Simulation summary

When Sc2Ga2InN5 in Immm is calculated with vdW-DF2 (remark: doubtful: the cell and its end members may not have kept one structure), the E<sub>mix</sub> (ref. Sc<sub>4</sub>InN<sub>5</sub> and Ga<sub>4</sub>InN<sub>5</sub>, both Immm) is 17.20 meV atom⁻¹.